[r2SCAN meta-GGA] Hf2Zr2FeNiAs2 in Pm: average distance from Hf to its 7 nearest neighbors = 2.791 Å